DFT results

formula & case & functional & remark & result \\
\hline
TiBr$_4$ adsorbed on the α-cristobalite SiO$_2$ (101) surface with 2.4 OSiMe3 nm⁻² and 2.4 OH nm⁻² & associative (non-dissociative) adsorption at 0.61 nm⁻² & HSE06-D3//r2SCAN+rVV10 & not checked against measurements; distant slab atoms move, so it may depend on the cell's size; one of several forms of this termination & adsorption energy (negative if bound) -0.78 eV \\
benzaldehyde adsorbed on amorphous Al2O3 with 7.2 OH per nm² & associative (non-dissociative) adsorption at 0.90 nm⁻² & RPBE-D3//r2SCAN+rVV10 & not checked against measurements; one small patch, and a learned potential made the glass; the surface is metastable, as it has a lower form & adsorption energy (negative if bound) -1.04 eV \\
SiH$_4$(ads) on Cl-precovered Ru(0001) with an Cl areal density of 6.9 × 10^14 cm⁻² & supercell area of 1.02 nm² & r2SCAN+rVV10//rev-vdW-DF2 & the same calculation in rev-vdW-DF2 missed its lab check on clean surfaces; it may split as it lands & adsorption energy E$_{ads}$ (negative = bound) -1.35 eV \\
HBr on the Si(100)-(2×1):H surface, one H on every dimer atom & associative (non-dissociative) adsorption at 0.85 nm⁻² & CCSD(T)-corrected RPA+rSE//r2SCAN+rVV10 & not checked against measurements & adsorption energy (negative if bound) -0.18 eV \\
N$_2$/Mo(111) & - & RPBE//rev-vdW-DF2 & the same calculation in rev-vdW-DF2 missed its lab check & adsorption energy E$_{ads}$ (negative = bound) -0.43 eV; E$_{form}$ using NH$_3$ gas and H$_2$ gas as references 1.18 eV \\
SiH2I2 adsorbed on bare RuAl(110) & coverage 1.00 per nm², intact & vdW-DF2 & the same calculation in r2SCAN+rVV10 missed its lab check; at best metastable, as a reacted form is lower in r2SCAN+rVV10 & adsorption energy (negative if bound) -0.84 eV \\
WF$_6$ adsorption on OH- and H-covered Ge(100)-2×1, one OH and one H per dimer, all OH on the same side of the row & associative (non-dissociative) adsorption at 0.78 nm⁻² & ωB97M-V//r2SCAN+rVV10 & not checked against measurements & adsorption energy (negative if bound) -0.89 eV \\
CoCp(CO)2 adsorbed on β-Si3N4(0001) with 6.0 F and 6.0 NH per nm² & associative (non-dissociative) adsorption at 0.67 nm⁻² & rev-vdW-DF2//r2SCAN+rVV10 & not checked against measurements & adsorption energy (negative if bound) -0.52 eV \\
surface-bound HCN on silicon-terminated NiSi$_2$(111) & - & optB88-vdW//rev-vdW-DF2 & the same calculation in rev-vdW-DF2 missed its lab check & adsorption energy E$_{ads}$ (negative = bound) -0.86 eV; formation energy w.r.t. CH$_4$(g) + NH$_3$(g) + H$_2$(g) 2.23 eV \\
MoO$_2$I* on Si-terminated t-MoSi$_2$(112) & - & optB88-vdW//rev-vdW-DF2 & the same calculation in rev-vdW-DF2 missed its lab check; the surface itself rearranges & adsorption energy E$_{ads}$ (negative = bound) -5.00 eV; formation energy w.r.t. Mo(s) + HI(g) + H$_2$O(g) + H$_2$(g) -3.56 eV \\
SiH$_2$I$_2$* on Co/Si-terminated CoSi$_2$(110) & - & rev-vdW-DF2 & this method missed its lab check & adsorption energy E$_{ads}$ (negative = bound) -0.98 eV; formation energy w.r.t. HI(g) + SiH$_4$(g) + H$_2$(g) -2.31 eV \\
SiMe3(NMe2) adsorbed on bare NiSi(010), in the setting Pnma, whose b is the shortest axis & associative (non-dissociative) adsorption at 0.89 nm⁻² & rev-vdW-DF2 & not checked against measurements; may include a relaxation of the slab itself; the thin slab distorts; the surface is metastable, as it has a lower form & adsorption energy (negative if bound) -1.32 eV \\